Simulation summary

r²SCAN+rVV10 gives PuAgTe2 (P-421m) a first-neighbor distance r(Ag–Te) of 2.92 angstrom and a first-neighbor distance r(Pu–Te) of 3.06 angstrom.
r2SCAN gives IrRh5Cr2 (Pbam) a first-neighbor distance r(Cr–Rh) of 2.67 angstrom, a first-neighbor distance r(Rh–Ir) of 2.67 angstrom and a nearest-neighbour spacing d(Rh–Rh) of 2.68 angstrom.
r²SCAN+U gives FeMg7Si4O16 (P-1) a first-neighbor distance r(Si–O) of 1.62 angstrom, a first-neighbor distance r(Mg–O) of 2.04 angstrom and a first-neighbor distance r(Fe–O) of 2.12 angstrom.
r²SCAN+U predicts that MgMn5Ti(PO4)6 (P1) has a first-neighbor distance r(P–O) of 1.49 angstrom, a first-neighbor distance r(Ti–O) of 1.86 angstrom, a first-neighbor distance r(Mn–O) of 1.87 angstrom and a first-neighbor distance r(Mg–O) of 2.02 angstrom.
r²SCAN+rVV10 predicts that CdSrBaSbP (Cmc21) has a first-neighbor distance r(Cd–P) of 2.68 angstrom, a first-neighbor distance r(Sr–P) of 2.97 angstrom, a first-neighbor distance r(Cd–Sb) of 3.00 angstrom and a first-neighbor distance r(Ba–P) of 3.16 angstrom.
r2SCAN gives CeSi (Pnma) a nearest-neighbour spacing d(Si–Si) of 2.47 angstrom and a first-neighbor distance r(Ce–Si) of 3.09 angstrom.
r²SCAN+U predicts that PuAc6O12 (R-3) has a first-neighbor distance r(Pu–O) of 2.10 angstrom and a first-neighbor distance r(Ac–O) of 2.44 angstrom.
r2SCAN predicts that CuSc8C4 (I4/m) has a first-neighbor distance r(Sc–C) of 2.25 angstrom and a first-neighbor distance r(Sc–Cu) of 3.16 angstrom.
r2SCAN predicts that RuTa2Hf2 (I4/mmm) has a nearest-neighbour spacing d(Ta–Ta) of 2.77 angstrom and a first-neighbor distance r(Hf–Ru) of 2.82 angstrom.
r²SCAN+rVV10 predicts that ScPS4 (P-1) has a first-neighbor distance r(P–S) of 2.01 angstrom and a first-neighbor distance r(Sc–S) of 2.55 angstrom.
r²SCAN+rVV10 gives ScKCs2As2 (Ibam) a first-neighbor distance r(Sc–As) of 2.69 angstrom, a first-neighbor distance r(K–As) of 3.28 angstrom and a first-neighbor distance r(Cs–As) of 3.68 angstrom.
r2SCAN gives Ti3SiC (Pnma) a first-neighbor distance r(Ti–C) of 2.08 angstrom and a first-neighbor distance r(Ti–Si) of 2.61 angstrom.
r²SCAN+U+rVV10 predicts that RhNiRbBr6 (P312) has a first-neighbor distance r(Rh–Br) of 2.49 angstrom, a first-neighbor distance r(Ni–Br) of 2.55 angstrom and a first-neighbor distance r(Rb–Br) of 3.37 angstrom.
r2SCAN gives AuCo2MnN (P4/mmm) a first-neighbor distance r(Co–N) of 1.92 angstrom, a first-neighbor distance r(Mn–N) of 1.98 angstrom and a first-neighbor distance r(Mn–Au) of 2.71 angstrom.
r2SCAN predicts that AuAgF (P3m1) has a first-neighbor distance r(Ag–F) of 2.37 angstrom and a first-neighbor distance r(Au–F) of 2.67 angstrom.
r2SCAN gives Ti3SiN (Cmcm) a first-neighbor distance r(Ti–N) of 2.08 angstrom and a first-neighbor distance r(Ti–Si) of 2.56 angstrom.
r2SCAN gives Pd12Mn3Sb (P4/mmm) a first-neighbor distance r(Mn–Pd) of 2.75 angstrom, a nearest-neighbour spacing d(Pd–Pd) of 2.75 angstrom and a first-neighbor distance r(Pd–Sb) of 2.79 angstrom.
r²SCAN+U predicts that CuEu2Ge4O12 (P-1) has a first-neighbor distance r(Ge–O) of 1.73 angstrom, a first-neighbor distance r(Cu–O) of 1.95 angstrom and a first-neighbor distance r(Eu–O) of 2.29 angstrom.
r2SCAN predicts that PtPd8Fe2 (Immm) has a first-neighbor distance r(Fe–Pd) of 2.56 angstrom, a nearest-neighbour spacing d(Pd–Pd) of 2.69 angstrom and a first-neighbor distance r(Pd–Pt) of 2.70 angstrom.
r2SCAN gives AlZn2Sr (Pnma) a nearest-neighbour spacing d(Zn–Zn) of 2.51 angstrom, a first-neighbor distance r(Zn–Al) of 2.58 angstrom and a first-neighbor distance r(Sr–Zn) of 3.29 angstrom.
r²SCAN+rVV10 gives Cd2Na2CsCl7 (I4/mmm) a first-neighbor distance r(Cd–Cl) of 2.56 angstrom, a first-neighbor distance r(Na–Cl) of 2.68 angstrom and a first-neighbor distance r(Cs–Cl) of 3.70 angstrom.
r²SCAN+rVV10 predicts that Mo6CuSe6 (C2/m) has a first-neighbor distance r(Cu–Se) of 2.39 angstrom and a first-neighbor distance r(Mo–Se) of 2.59 angstrom.
r²SCAN+rVV10 gives Y2Se3 (C2/m) a first-neighbor distance r(Y–Se) of 2.84 angstrom.
r²SCAN+rVV10 gives Sr2GeTe4 (Ama2) a first-neighbor distance r(Ge–Te) of 2.60 angstrom and a first-neighbor distance r(Sr–Te) of 3.24 angstrom.